{"compound": "gaseous SnCl(OH)2", "system": "name: chlorodihydroxotin", "method": "binary-encounter-Bethe (BEB) theory on G0W0 levels//ωB97X-D3(BJ)", "remark": "not checked against measurements", "rate coefficient for ionization by electron impact (Maxwell–Boltzmann distribution, k_BT_e = 2 eV) [m³/s]": 2.3e-16, "rate coefficient for ionization by electron impact (Maxwell–Boltzmann distribution, k_BT_e = 3 eV) [m³/s]": 2e-15, "rate coefficient for ionization by electron impact (Maxwell–Boltzmann distribution, k_BT_e = 5 eV) [m³/s]": 1.4e-14, "rate coefficient for ionization by electron impact (Maxwell–Boltzmann distribution, k_BT_e = 10 eV) [m³/s]": 7.5e-14}
{"compound": "rutile GeO2", "space_group": "P42/mnm", "system": "Cr on Ge's site, charge +1, spin 1/2, about D2h symmetry, nucleus: Ge with 6 O at 1.86 to 1.90 Å, 2.89 Å from the atom with the most spin, mean of 2 alike", "method": "DD-PBE0 on HSE06 geometries", "remark": "the isotropic part lacks core polarization", "isotropic hyperfine coupling A_iso of the ⁷³Ge nucleus [MHz]": -22.6, "anisotropic ⁷³Ge hyperfine coupling constant b (A∥ = a + 2b) [MHz]": -0.76}
{"compound": "amorphous In-Ga-Zn oxide (In:Ga:Zn = 1:4:1)", "system": "O atom (neighbours Ga at 1.82 Å (which has 3 O), Ga at 1.84 Å (4 O); 2.78 Å from the defect) at an O vacancy (charge 0; the missing O was bonded to 1 In and 2 Ga; nearest metals Ga at 1.6 Å, Ga at 1.7 Å, In at 2.0 Å, Ga at 3.0 Å and Ga at 3.3 Å), 1 eV broadening, energy scale calibrated to ZnO's measured peak", "method": "LAK with a full core hole on r²SCAN geometries", "remark": "such values missed their lab check; a learned potential made the glass", "5th peak energy in O K-XANES (of 5 peaks) [eV]": 545.7}
{"compound": "BAs (F-43m) with Si replacing 1.56% of the B atoms (5.7×10²⁰ cm⁻³)", "system": "periodic dopants in the neutral charge state, lattice vectors of the r2SCAN-relaxed undoped host, spin-orbit effects omitted", "method": "r2SCAN", "remark": "the same calculation in HSE06 missed its lab check", "ε_F − ε_v [eV]": 1.513, "optical effective mass of electrons m*_opt [mₑ]": 0.334, "bare plasma energy [eV]": 1.53}
{"compound": "Si(100)-(2×1), with one NH2 and one H on each dimer, and every NH2 on the same side of the row", "system": "etch step (*Si)2(*SiH)Si(NH2) + HCl(g) → (*Si)2SiCl(NH2) + *SiH2 (HCl breaking the Si-Si dimer bond), 1.18 nm² cell", "method": "rev-vdW-DF2//r²SCAN+rVV10", "remark": "r2SCAN+rVV10 missed its lab check on barriers; a higher saddle may lie on the way", "saddle-point energy relative to the separated-reactant asymptote [eV]": 0.48, "E_a,rev [eV]": 1.50}
{"compound": "Ru", "space_group": "P63/mmc", "system": "(0001) cleavage through a layer of substitutional Co on Ru sites, 3.95 Co atoms/nm² (1 per 4 primitive surface cells), charge-neutral supercell, cleaved between atomic layers 2.13 Å apart, Co on the relaxed cleavage surface", "method": "r2SCAN", "workfunction (of the face with Co) [eV]": 4.85}
{"compound": "H-passivated Ge(100)-2×1 surface made up of H–Ge–Ge–H dimers", "system": "band of the symmetric C-H stretch of CH3 bonded to N (mixed with the C-H stretch of CH2 bonded to C and N; the higher in wavenumber of 2 such; one mode per cell) at the reacting site after the step Ge-H* + Hf(NEtMe)4 → Ge-Hf(NEtMe)3* + HNEtMe, computational cell 1.3 nm² in area", "method": "rev-vdW-DF2", "remark": "not checked against measurements; the product may have lower forms", "IR intensity per cell with the field normal to the surface [km/mol]": 0.6}
{"compound": "amorphous indium gallium zinc oxide with an atomic ratio of In:Ga:Zn = 1:3:6", "system": "In atom (bonded to 5 O; to 6 O without the defect; 2.62 Å from the defect) at an O vacancy with one H 2.4 Å away (charge -1; as H on metal; the missing O was bonded to 2 In, 1 Ga and 1 Zn; the metals nearest to the vacant site are In at 1.7 Å, Ga at 1.9 Å, Zn at 2.3 Å, In at 2.6 Å and Zn at 3.4 Å)", "method": "HSE06 on r²SCAN geometries", "remark": "such values missed their lab check, which had only other elements; a learned potential made the glass; it may ionize in a larger cell; metals trap two of the electrons, and in HSE06 such forms are almost never as stable as charge +1", "C_Q (e²qQ/h) of ¹¹⁵In [MHz]": -296}
{"compound": "alpha-Al2O3", "space_group": "R-3c", "system": "Ge on Al's site next to Mg on Al's site, charge +1, spin 1/2, about C1 symmetry, nucleus: O with 3 Al at 1.85 to 2.22 Å and 1 Mg at 2.01 Å, with the most spin", "method": "PBEsol on HSE06 geometries", "remark": "HSE06, which gave the structure, may spread the hole too far", "¹⁷O A_iso [MHz]": -17.7, "anisotropic part b of the ¹⁷O hyperfine interaction (A∥ = a_iso + 2b) [MHz]": -66.0, "¹⁷O quadrupolar coupling constant C_Q [MHz]": -7.19, "atomic spin population (Voronoi partitioning) [electrons]": 0.427}
{"compound": "vertical heterostructure of one PtS2 monolayer on one polar α-In2Se3-type Al2Te3 monolayer", "system": "cells: 2×2 on √3×√3, twist: 30°, polar layer: strained to match, dipole toward PtS2, fourfold side at the interface", "method": "r²SCAN+rVV10", "remark": "not checked against measurements; rough, as the gap is nearly or fully closed", "conduction band edge difference (PtS2 minus polar layer) [eV]": -1.170, "lowest conduction-band energy of PtS2 referred to the vacuum on the polar-layer side of the heterostructure [eV]": -5.809}
{"compound": "beta-phase Ga2O3(010), fluorinated and restructured, with terminal and bridging F, 2 F having replaced each of 0.7 O per nm²", "system": "reaction O(surface) + 2 HF(g) → 2 F(surface) + H2O(g), periodic surface cell, 1.37 nm² in area", "method": "rev-vdW-DF2//r²SCAN+rVV10", "remark": "not checked against measurements; a rebuilt layer, which a real surface needn't reach", "mean ΔE_rxn from zero up to this coverage [eV]": -0.69}
{"compound": "polar orthorhombic ZrO2 with Ce substituting for 12.5% of the cations", "system": "film constrained in plane to the (111) net of the polar phase, biaxially strained by 0%, own lowest-energy orientation, alloy modeled by one Zr28Ce4O64 SQS", "method": "HSE06 on r²SCAN+rVV10 geometries", "remark": "not checked against measurements", "E_HOMO − E_HOMO(polar Pca2_1 film), anion-aligned [eV]": 0.00, "conduction band minimum relative to that of the polar Pca21 film (aligned at the anions) [eV]": 0.00}
{"compound": "amorphous indium gallium zinc oxide with an atomic ratio of In:Ga:Zn = 10:1:1", "system": "O atom (bonded to 4 In; 2.57 Å from the defect) at an O vacancy holding two H (charge +2; as one H on metal and a hydroxyl; the missing O was bonded to 2 Ga and 1 Zn; nearest metals Ga at 1.8 Å, Zn at 1.9 Å, Ga at 2.8 Å, Ga at 3.2 Å and In at 3.5 Å)", "method": "r2SCAN", "remark": "not checked against measurements; a learned potential made the glass; without the cell's charged background, about 0.2 eV higher per unit of positive charge; with the core hole its sign may differ", "initial-state O 1s binding energy relative to the average for oxygen in the defect-free film [eV]": 0.09, "initial-state O 1s core-level shift (CLS) from the same atom's binding energy in the pristine structure [eV]": -0.04}
{"compound": "gas-phase silylation NbH3Cp2 + Si2H6 → NbH2(SiH3)Cp2 + SiH4", "method": "transition-state theory with Eckart tunneling on PBE0-D3(BJ)//ωB97X-D3(BJ)", "remark": "not checked against measurements", "log₁₀ of the second-order rate constant (cm³ molecule⁻¹ s⁻¹) in the infinite-pressure limit at 100 °C": -39.6, "log₁₀ of the second-order rate constant (cm³ molecule⁻¹ s⁻¹) in the infinite-pressure limit at 200 °C": -34.3, "log₁₀ of the second-order rate constant (cm³ molecule⁻¹ s⁻¹) in the infinite-pressure limit at 300 °C": -30.8, "log₁₀ of the second-order rate constant (cm³ molecule⁻¹ s⁻¹) in the infinite-pressure limit at 400 °C": -28.4}
{"compound": "H loss from SiH3CH3* to give SiH2CH3* and H* on the Si-terminated (10-12) facet of NbSi2 already carrying 6.5 Br adatoms per nm²", "system": "slab area 1.53 × 10⁻¹⁴ cm² per cell", "method": "harmonic transition-state theory on optB88-vdW//rev-vdW-DF2", "remark": "the same calculation in rev-vdW-DF2 missed its lab check on clean surfaces' barriers; the surface itself rearranges", "log10 of the site-normalized backward rate constant in s⁻¹ at unit coverages, 300 °C": 6.7, "log10(s_r) at 300 °C, with s_r the reactive sticking coefficient without blocking by the layer": -8.1}
{"compound": "Al6Re", "space_group": "Cmcm", "system": "vacancy-oxygen pair (v(Al)–O(i)), vacancy on the 8g Al site, in a hole beside the vacant site", "method": "r2SCAN", "remark": "not checked against measurements", "ΔE_f relative to the most stable O site (Al-rich limit set by E_f = 0 for a native defect) [eV]": 2.48, "ΔE_f relative to the most stable O site (Re-rich limit set by E_f = 0 for a native defect) [eV]": 2.03, "formation energy relative to the most stable O site, at the midpoint of the chemical potential range [eV]": 2.25}
{"compound": "HCO on Ir(211) precovered with C5HF6O2 (hfac) at 1.6 per nm²", "system": "1.82 nm² cell, hfac: hexafluoroacetylacetonate", "method": "r²SCAN+rVV10//rev-vdW-DF2", "remark": "the same calculation in rev-vdW-DF2 missed its lab check on clean surfaces; the clean surface's cell may differ in width", "weakening of adsorption relative to the clean surface (positive if weaker) [eV]": -0.01}
{"compound": "interstitial hydrogen near the interface between HfO2 and Ge(001)", "system": "0.5 Å into the Ge from interface 2, the lower (001) face of Ge against HfO2, bonded to 1 O at charge +1, bonded to 1 O at charge -1", "method": "HISS", "remark": "one site in one model; one charge is only metastable; its depth differs with its charge; the same calculation in HSE06 missed its lab check", "thermodynamic transition level ε(+1/0) relative to the Ge valence band maximum [eV]": 3.63}
{"compound": "the reaction SiH2I2* → SiH2I* + I* on Si/Ti-terminated Ti5Si3(0001)", "method": "rev-vdW-DF2", "remark": "not checked against measurements; the program warned about an electronic state; an adsorbate has partly split", "ΔE of reaction with adsorbates at infinite separation [eV]": -1.75}
{"compound": "free-standing 4-cation-layer film of hexagonal P-3m1 La2O3 with (10-10) faces", "system": "Miller indices referred to a 3.9 × 3.9 × 6.1 Å cell, 2×1 surface cell, 5 H2O adsorbed per 48 Å² cell on each surface", "method": "one-shot HSE06 on r²SCAN+rVV10 orbitals and geometries", "remark": "not checked against measurements; sensitive to the arrangement of H; the k-mesh can miss a band edge", "two-surface average ionization energy (IE) [eV]": 6.21, "average electron affinity (EA) of the top and bottom surfaces [eV]": 1.12, "computed E_g (counting any surface states) [eV]": 5.09}
{"compound": "In-Ga-O in the amorphous phase (In:Ga at. ratio 1:2)", "system": "O atom (bonded to 3 In and 1 Ga; 2.67 Å from the defect) at an O vacancy (charge 0; the missing O was bonded to 1 In and 2 Ga; nearest metals Ga at 1.5 Å, In at 1.5 Å, Ga at 2.5 Å, Ga at 3.3 Å and In at 3.4 Å)", "method": "LAK on r²SCAN geometries", "remark": "such values missed their lab check; a learned potential made the glass", "¹⁷O quadrupole coupling C_Q (eQV_zz/h) [MHz]": -2.98}
{"compound": "In-Ga-O in the amorphous phase (In:Ga at. ratio 3:1)", "system": "O atom (bonded to 4 In; 3.07 Å from the defect) at an O vacancy (charge 0; the missing O was bonded to 3 In and 1 Ga; nearest metals In at 1.5 Å, In at 2.4 Å, Ga at 2.5 Å, In at 2.6 Å and In at 2.8 Å)", "method": "r2SCAN", "remark": "such values missed their lab check; a learned potential made the glass; it may ionize in a larger cell; includes a lasting rearrangement of the glass", "¹⁷O quadrupole coupling C_Q (eQV_zz/h) [MHz]": 2.74, "quadrupolar asymmetry": 0.52}
{"compound": "a shorted capacitor of polar (Pca21) Hf0.5Zr0.5O2 (001) on Ti-ended TiN(111) and under Au(111)", "system": "8 cation planes thick, ordered alloy, rock-salt TiN and fcc Au strained to fit the film, abrupt single-domain model, polarization counted from cubic fluorite", "method": "LDA on r²SCAN+rVV10 geometries", "remark": "not checked against measurements; an electrode reconstructed", "difference in average electron barrier height of the two interfaces (polarization up minus down) [eV]": 0.88, "E_up − E_down per unit area [J m⁻²]": -1.80}
{"compound": "short-circuited TiC(111)/ZrO2(001)/TiC(111) capacitor with a polar Pca2_1 film and C-terminated electrodes", "system": "8 cation planes thick, rock-salt TiC strained to fit the film, single domain, polarization counted from cubic fluorite, polarity named as it started, planes counted from the interface that the polarization points away from", "method": "r²SCAN+rVV10", "remark": "not checked against measurements; the film didn't stay uniform, so its phase and any polarization are only the starting ones; an electrode reconstructed; an interface reacted", "layer-resolved density of states at E_F for cation layer 7 [per eV per cation]": 0.0046, "layer-resolved density of states at E_F for cation layer 8 [per eV per cation]": 0.063}
{"compound": "WC", "space_group": "P-6m2", "system": "zirconium diffusion via vacancies, on the W sublattice, in a pair with one W vacancy", "method": "PBEsol on r²SCAN geometries", "remark": "not checked against measurements; may not be converged with the cell's size", "vacancy–solute binding energy, positive for attraction [eV]": 0.64}
{"compound": "interstitial H near the interface of h-BN on monolayer WSe2", "system": "3.3 Å into the h-BN from interface 2, bonded to 1 N at charge +1, bonded to 2 B at charge -1", "method": "HSE06+D3(BJ)", "remark": "one site in one model; a metastable level; includes a wider rearrangement of the stack; not converged with the cell's size; this method missed its lab check; includes rebonding", "ε_vert(0 → -1) − E_VBM(monolayer WSe2) [eV]": 1.81, "reorganisation energy released in charge state -1 after vertical charge transition from 0 [eV]": 1.17, "ε_vert(-1 → 0) − E_VBM(monolayer WSe2) [eV]": -0.17, "reorganisation energy released in charge state 0 after vertical charge transition from -1 [eV]": 0.81, "1D configuration coordinate offset ΔQ, charge states 0/-1 [amu^½ Å]": 31.3}
{"compound": "fluorinated anatase TiO2(101), with 5.2 terminal F and 5.2 bridging F per nm², after adsorbing 1.7 HF per nm²", "system": "periodic surface cell, 1.16 nm² in area", "method": "r²SCAN+rVV10", "remark": "a rebuilt layer, which a real surface needn't reach", "⟨q_Bader⟩ before modification, lifted surface O bonded to 2 added H [e]": -1.18, "mean Bader charge of lifted surface O bonded to 2 H from the added atoms, after modification [e]": -1.18, "avg. O–Ti backbond length, pre-modification (only bonds left intact, raised surface O with 2 added H attached) [angstrom]": 1.966, "final mean length of the O–Ti back bonds that survive modification, for surface O lifted and bonded to 2 added H [angstrom]": 2.119}
{"compound": "the reaction Si2H6* → 2 SiH3* on Ni-terminated δ-Ni2Si(100) (axes b < a < c) precovered with 5.7 CO per nm²", "system": "1.05 nm² cell", "method": "rev-vdW-DF2", "remark": "the layer rearranges into a higher form than its reference, and a lower one may exist", "d_TS(Si–Si) of the breaking bond [angstrom]": 3.24, "magnitude of the imaginary frequency at the transition state in the rigid-slab approximation [1/cm]": 348, "total net Bader charge of the adsorbed species in the TS geometry [e]": 0.33, "ZPE correction to E_a,fwd [eV]": -0.03}
{"compound": "interstitial Rh atom in normal-density a-SiO2 generated by bond switching", "system": "for q = +1, averaged over cells with only the lowest-energy site of each counted", "method": "r2SCAN", "remark": "the glass is a bond-switching model", "Bader partial charge of rhodium [e]": 0.76, "total magnetic moment [Bohr magnetons]": 2}
{"compound": "IrCl(CO)3 + CH3 → Ir(CO)3 + CH3Cl (abstraction, gas phase)", "method": "PW6B95-D3(BJ)//ωB97X-D3(BJ)", "remark": "the same calculation in ωB97M-V missed its lab check on activation energies; strong spin-orbit coupling is left out", "H(TS) − H(separated reactants) at 298 K on the doublet (S = 1/2) surface [kJ mol⁻¹]": 60.2}
{"compound": "pristine copper (111) substrate", "system": "N atom (bonded to 2 C and Si, and to Cu of the surface) of intact adsorbed SiH2(NMe2)2, adsorbed at an areal density of 1.14/nm²", "method": "RPBE ΔSCF on r²SCAN+rVV10 geometries", "remark": "not checked against measurements", "core-level N 1s binding-energy shift (relative to N bonded to 2 C and Si in gaseous SiH2(NMe2)2, after adding the adsorbate-free surface's work function) [eV]": -0.39}
{"compound": "GaSb (F-43m) with Hg replacing 3.12% of the Ga atoms (5.5×10²⁰ cm⁻³)", "system": "ordered neutral dopants, r2SCAN+rVV10 lattice parameters of the pristine host, spin-orbit coupling neglected", "method": "r2SCAN", "remark": "not checked against measurements", "Fermi energy measured down from the top of the valence band in the dopant-free host with as many holes and a uniform neutralizing background [eV]": 0.253}